First-principles data

- α-cristobalite SiO$_{2}$(101) surface with a coverage of 4.9 F/nm², etch step (*O)2SiF2 + Cl2(g) → (*O)SiClF2 + *OCl (Cl2 breaking the Si-O back bond; once the site has reacted with 1 HF), in-plane cell area of 1.63 nm²: r2SCAN+rVV10 (remark: not checked against measurements) adsorption energy before reaction (negative if bound) -0.28 eV, reaction energy (from the separated reactants to the product) 0.99 eV, reaction energy (from the separated reactants to the product, at the best site found) 0.94 eV
- Si(110), with one H on each top Si atom, etch step Br2(g) → Br (held as an anion, near the surface but with no covalent bond to it) + Br (on the site's own Si and its neighbour Si), with the surface's Si-Si (the named bond) parted (the first reaction of Br2 near the Si-Si chain bond of (*Si)(*SiH)SiBr2; once the site has reacted with 1 HBr), 1.25 nm² cell: rev-vdW-DF2//r2SCAN+rVV10 (remark: not checked against measurements) adsorption energy before reaction (negative if bound) -0.44 eV, reaction energy (from the separated reactants to the product) -0.19 eV
- otherwise hydrogen-covered germanium (110) surface, reaction InCl3(g) → InCl2* + Cl* (dissociative adsorption) at two bonded surface atoms (bare Ge and bare Ge), surface supercell of 1.36 nm²: r2SCAN+rVV10 (remark: not checked against measurements) adsorption energy before reaction (negative if bound) -1.22 eV, reaction energy (from the separated reactants to the product) -2.33 eV